Simulation summary

We ran HSE on a complex of a Cu dopant on a Zn site and a Na dopant on a Zn site in wurtzite zinc monoxide in No. 186 (charge 0, spin 1, about Cs symmetry, nucleus: Zn with 4 O at 1.96 to 1.97 Å, 3.25 Å from the atom with the most spin, mean of 2 alike) (remark: the isotropic part lacks core polarization) and found that its isotropic hyperfine coupling constant of ⁶⁷Zn is -3.84 MHz and its axial hyperfine parameter b(⁶⁷Zn) (where A∥ = a + 2b) is 0.47 MHz.
When a complex of a Mg dopant on a Zn site and a W dopant on an In site in indium gallium zinc oxide in No. 10 (Ga and Zn ordered in rows, charge +1, spin 1, on the In site with 6 O at a mean 2.19 Å, about C1 symmetry, nucleus: Zn with 4 O at 1.96 to 2.04 Å, 3.55 Å from the atom with the most spin) is calculated with DD-PBE0 on HSE06 geometries (remark: sensitive to the k-mesh; the isotropic part lacks core polarization), the isotropic hyperfine coupling constant of ⁶⁷Zn is 2.92 MHz and the axial hyperfine parameter b(⁶⁷Zn) (where A∥ = a + 2b) is 0.17 MHz.
When F on O's site next to Zn on Ga's site in β-Ga2O3 in C2/m (charge +1, spin 1/2, on the Ga site with 4 O at a mean 1.84 Å and the O site with 3 Ga at a mean 1.91 Å, about C1 symmetry, nucleus: Zn with 3 O at 1.86 to 1.96 Å and 1 F at 2.02 Å, part of the defect, 1.96 Å from the atom with the most spin) is calculated with DD-PBE0 on HSE06 geometries (remark: the isotropic part lacks core polarization), the isotropic hyperfine coupling constant of ⁶⁷Zn is -11.6 MHz and the axial hyperfine parameter b(⁶⁷Zn) (where A∥ = a + 2b) is -0.99 MHz.
We ran r2SCAN on HSE06 geometries on Al on In's site next to Zn on In's site in bixbyite In2O3 in Ia-3 (charge 0, spin 1/2, on the In site with 6 O at a mean 2.18 Å and the In site with 6 O at a mean 2.19 Å, about C1 symmetry, nucleus: Zn with 4 O at 2.01 to 2.14 Å, part of the defect, 2.65 Å from the atom with the most spin) (remark: a lower, rearranged state exists; the isotropic part lacks core polarization) and found that its isotropic hyperfine coupling constant of ⁶⁷Zn is -17.0 MHz and its axial hyperfine parameter b(⁶⁷Zn) (where A∥ = a + 2b) is 1.75 MHz.
We ran DD-PBE0 on HSE06 geometries on a complex of substitutional Zn and a Ni interstitial defect in elemental silicon-I (charge -1, spin 1/2, about Cs symmetry, nucleus: Zn with 4 Si at 2.31 to 2.52 Å and 1 Ni at 2.38 Å, part of the defect, 2.38 Å from the atom with the most spin) (remark: the isotropic part lacks core polarization) and found that its isotropic hyperfine coupling constant of ⁶⁷Zn is -3.96 MHz and its axial hyperfine parameter b(⁶⁷Zn) (where A∥ = a + 2b) is 6.85 MHz.